Computed values

rhombohedral GeSi₃ (R3̄), neutral vacant Ge site (VGe), 32-atom cell, Ge-rich | PBE | formation energy: 1.73 eV
cubic nickel monohydride (NiH) (Fm3̄m), (110)-oriented surface, 10.5 Å film | PBE | surface energy: 1.57 J/m²
orthorhombic Pd₂GeSi (Pmn2₁) | MACE-MPA-0 (machine-learned potential) (remark: without LO-TO splitting) | highest zone-center phonon frequency: 308 cm⁻¹
Sc2InN3 (P21/m) | PET-OMat-S (machine-learned potential) | volume: 12.0 Å³ per atom
tetragonal TiNbN₂ (I4₁/amd) | PBEsol | volume: 9.9 Å³ per atom
rhombohedral Zr₂NC (R3̄m), (112̄0)-oriented surface, 9.8 Å film | PW91 | surface energy: 3.08 J/m²
CrB-type ZrNi, (001)-oriented surface, 4.0 Å film | PBEsol | calculated band gap: 0.00 eV [experiment: bulk ZrNi (CrB type, Cmcm): band gap 0 eV (a metal, no gap)]
trigonal CdHgSe₂ (P3m1), neutral vacant Se site (VSe) (next to 1 Cd and 3 Hg), 36-atom cell, from the pure elements | PBE+D4 (remark: doubtful: it includes the strain energy of another functional's geometry) | formation energy: 1.59 eV
TaC (P63mc), B substituting for C (site 1 of 2), 1 in 16 | PBEsol | density of states within about 0.4 eV of the Fermi level: 0.360 states/eV per atom
hexagonal RuIr (P6̄m2) | PBE | volume: 14.1 Å³ per atom
triclinic Hg₂MgZn₃Se₆ (P1) | PBEsol | mean distance from Mg to its 4 nearest neighbours: 2.556 Å
monoclinic zinc tungsten oxide, vanadium substitutional on W, 1 in 4 | PBE | net spin moment of the cell: 0.999 μB | largest spin moment on one atom: 0.119 μB
trigonal In₃GaTeSe₃ (P3m1), S substitutional on Te (STe), 1 in 4 | r2SCAN+D3(BJ)-ATM+SOC (remark: doubtful: it includes the strain energy of another functional's geometry) | substitution energy: -0.91 eV
tetragonal Sr₂ScVO₆ (I4/m), (100)-oriented surface, 8.3 Å film | PBEsol | mean distance to the nearest neighbour: 1.967 Å | distance between the film's outermost nuclei: 7.649 Å | shortest distance between two atoms: 1.699 Å
rhombohedral InAlSb₂ (R3m), (112̄0)-oriented surface, 4.5 Å film | PBE | electron affinity: 3.77 eV
GaAlPSb (R3m), (11-20) surface, 4.1 Å film | PBE | ionization potential: 5.34 eV